First-principles data

formula & symmetry & system & theory & remark & mean electron mass [m_e] \\
\hline
Cs2TlAs & Amm2 & - & r2SCAN meta-GGA & - & 0.68 \\
orthorhombic BiCaIO$_{2}$ & Cmcm & - & DFT-LDA & - & 0.52 \\
tetragonal Bi$_{6}$ClIO$_{8}$ & I4/mmm & - & r2SCAN meta-GGA & - & 0.28 \\
orthorhombic Be$_{8}$OS$_{7}$ & Imm2 & - & r2SCAN meta-GGA & - & 0.62 \\
Rb2CaZn2S4 & C2/m & - & r2SCAN meta-GGA & - & 0.30 \\
tetragonal SiSe$_{2}$ (silicon(IV) selenide) & P$\bar{4}$m2 & free-standing 2D crystal, 3-layer stack & LDA+SOC & - & 0.21 \\
tetragonal BaCl$_{4}$Pb & P4/mmm & - & r2SCAN meta-GGA & - & 0.46 \\
monoclinic HfSe$_{2}$ (hafnium(IV) selenide) & C2/m & - & GLLB-SC & doubtful & 0.46 \\
monoclinic InSSbTe$_{2}$ & Cm & - & r2SCAN+D3(BJ)-ATM & doubtful: the gap is so narrow that the bands may be inverted & 0.27 \\
monoclinic Cu$_{2}$HfS$_{3}$ & C2/m & - & DFT-LDA & - & 0.87 \\
CsHg2GaSe4 & I222 & - & DFT-LDA & - & 0.25 \\
monoclinic CdCsInP$_{2}$ & C2/m & - & r2SCAN meta-GGA & - & 0.18 \\